DFT results

We ran DFT-r2SCAN on In2Ag3La (space group C2/m) and found that its reflectance (450 nm) is 58 %, its reflectance (550 nm) is 62 %, its reflectance (633 nm) is 64 % and its reflectance (650 nm) is 64 %.

When IrTh2As2 (space group P6_3/mmc) is calculated with DFT-r2SCAN, the permittivity at 633 nm (ε1) is 5.4 and the permittivity at 633 nm (ε2) is 16.

When TcH6F12 (space group R-3) is calculated with r2SCAN+rVV10, the distance to the next valence band of its spin is 2.37 eV and the distance to the valence top of the other spin is 2.40 eV.

We ran DFT-r2SCAN on Ir7Mg4Si6 (space group Im-3m) and found that its elastic constant (C11) is 332 GPa, its elastic constant (C12) is 117 GPa and its elastic constant (C44) is 81.7 GPa.

We ran r2SCAN+rVV10 on PaY3Na4Se8 (space group R-3m) and found that its mean Bader basin volume (Na) is 9.4 Å³, its mean Bader basin volume (Y) is 15.4 Å³, its mean Bader basin volume (Pa) is 22.0 Å³ and its mean Bader basin volume (Se) is 37.4 Å³.

We ran r2SCAN+rVV10 on In2HoKI6 (space group R3) (remark: 4f levels left out) and found that its calculated least direct gap is 2.96 eV, its calculated band gap with spin-orbit coupling is 2.80 eV and its calculated least direct gap with spin-orbit coupling is 2.87 eV.

When SnTiF6 (space group P2/c) is calculated with r2SCAN+rVV10, the electron mass (at 18° from c) is 3.8 m_e, the electron mass (at 18° from the normal to the bc plane) is 4.6 m_e and the electron mass (along b) is 7.0 m_e.

When Bi2Ba3Sb4 (space group C2/m) is calculated with r2SCAN+rVV10, the states at the Fermi level is 0.18 per eV per atom.

We ran DFT-r2SCAN on Mg10LaBa (space group Pmmm) and found that its states at the Fermi level is 0.55 per eV per atom.

We ran DFT-r2SCAN on OsLaGe3 (space group I4mm) and found that its resistivity times mean free path along worst axis is 25.7 ×10⁻¹⁶ Ω m².

When LiInI2 (space group Pnma) is calculated with r2SCAN+rVV10, the mean Bader charge (Li) is 0.89 e, the mean Bader charge (In) is 0.64 e and the mean Bader charge (I) is -0.76 e.

When TeSe4 (space group Cc) is calculated with r2SCAN+rVV10, the gap slope with pressure is -80.5 meV/GPa, the calculated gap slope with log volume is 0.82 eV, the calculated least direct gap slope with log volume is 0.02 eV and the hydrostatic bulk modulus is 10.1 GPa.

When RhNiY2 (space group P4/mmm) is calculated with DFT-r2SCAN, the width of hyperbolic range is 0.00 eV and the mean interband ε2 from 800 to 2500 nm is 26.

When Ti2Sc2C3 (space group C2/m) is calculated with DFT-r2SCAN, the absorption of a small sphere in water (400 to 700 nm) is 15 μm²/μm³ and the absorption of a small sphere in water (700 to 1350 nm) is 7.2 μm²/μm³.

When TiLuSi (space group P4/nmm) is calculated with DFT-r2SCAN, the magnetisation is 0.10 T and the spin polarisation at Fermi level is -33 %.

We ran r2SCAN+U on WCr2CuO8 (space group Cmmm) and found that its sunlight absorbed by an opaque piece is 75 %, its daylight through a 10 nm film is 73 %, its width of hyperbolic range is 0.00 eV and its mean interband ε2 from 800 to 2500 nm is 7.6.

When CaCF (space group C2/m) is calculated with DFT-r2SCAN, the electron density of states mass is 1.9 m_e, the effective density of conduction states at 300 K is 6.3e+19 per cm³, the distance to the next conduction band is 2.08 eV, the hole mass is 13 m_e, the hole density of states mass is 15 m_e and the effective density of valence states at 300 K is 1.4e+21 per cm³.

When MnCu2AsO6 (space group P1) is calculated with r2SCAN+U, the formation energy is -1.25 eV per atom.

When Y2AuZn (space group P4/mmm) is calculated with DFT-r2SCAN, the states at the Fermi level per eV per atom of its element (Y 4d) is 0.77, the states at the Fermi level per eV per atom of its element (Au 5d) is 0.065 and the states at the Fermi level per eV per atom of its element (Zn 3d) is 0.013.

We ran r2SCAN+rVV10 on CoLa2Sb4 (space group P-4m2) and found that its states at the Fermi level per eV per atom of its element (La 5d) is 0.29, its states at the Fermi level per eV per atom of its element (La 4f) is 0.080, its states at the Fermi level per eV per atom of its element (Co 3d) is 0.66, its states at the Fermi level per eV per atom of its element (Sb 5s) is 0.026 and its states at the Fermi level per eV per atom of its element (Sb 5p) is 0.30.

We ran DFT-r2SCAN on PuCa5S6 (space group C2/m) and found that its mean Bader charge (Ca) is 1.50 e, its mean Bader charge (Pu) is 1.60 e and its mean Bader charge (S) is -1.52 e.

We ran DFT-r2SCAN on Au10Cu2Sr (space group Fmmm) and found that its unscreened plasma energy of free electrons is 5.11 eV, its least unscreened plasma energy over polarisations is 4.94 eV, its plasmonic quality −ε1/ε2 at 633 nm is 1.0, its sunlight absorbed by an opaque piece is 30 %, its daylight through a 10 nm film is 39 % and its width of hyperbolic range is 0.00 eV.

When SnInCu2S4 (space group I-42m) is calculated with DFT-r2SCAN, the states at the Fermi level is 0.38 per eV per atom.

We ran DFT-r2SCAN on Mg2Si5N8 (space group Cc) and found that its elastic constant (C44) is 120 GPa, its elastic constant (C55) is 111 GPa, its elastic constant (C66) is 106 GPa, its elastic constant (C15) is -11.2 GPa, its elastic constant (C25) is 5.7 GPa and its elastic constant (C35) is -17.7 GPa.